{"formula": "monoclinic zirconium sulfide (Zr2S3)", "sg": "No. 12", "xc": "r2SCAN", "abs. cross section per particle volume (small sphere in water, 400–700 nm) [μm²/μm³]": 25, "abs. cross section per particle volume (small sphere in water, 700–1350 nm) [μm²/μm³]": 11}
{"formula": "monoclinic gadolinium yttrium bromide (GdYBr6)", "sg": "No. 5", "xc": "r²SCAN+rVV10", "μ_Gd [μB]": 6.97}
{"formula": "cubic Ni-Pt-In compound Ni4PtIn", "sg": "No. 216", "xc": "r2SCAN", "elastic constant C11 [GPa]": 273, "elastic constant C12 [GPa]": 159, "elastic constant C44 [GPa]": 75.0}
{"formula": "NdNi2Sb2", "sg": "I4/mmm", "case": "121Sb Mössbauer spectrum", "xc": "r2SCAN", "Sb Mössbauer shift δ (w.r.t. InSb) [mm/s]": 1.79, "Sb quadrupole interaction eQV_zz [mm/s]": -9.08, "EFG V_zz (Sb) [×10²¹ V/m²]": 20.7, "electric field gradient asymmetry η at the antimony nucleus": 0.00}
{"formula": "orthorhombic lanthanum ytterbium sulfide (LaYbS3)", "sg": "No. 62", "xc": "HSE06", "calculated electronic band gap [eV]": 2.1}
{"formula": "MgCuGa", "sg": "Pnma", "xc": "r2SCAN", "average atomic basin volume of magnesium from Bader analysis [Å³]": 6.3, "average atomic basin volume of copper from Bader analysis [Å³]": 20.7, "average atomic basin volume of gallium from Bader analysis [Å³]": 20.4}
{"formula": "Rb3CuO3", "sg": "P-1", "xc": "r2SCAN", "effective mass of electrons at an angle of 4° to [01−1] [mₑ]": 6.3, "effective mass of electrons at an angle of 18° to [1−1−1] [mₑ]": 40}
{"formula": "tetragonal Zr-Ti-In compound Zr12TiIn3", "sg": "No. 123", "xc": "r2SCAN", "bandwidth of hyperbolic dispersion [eV]": 0.00, "average imaginary part of the interband relative permittivity (800–2500 nm)": 53}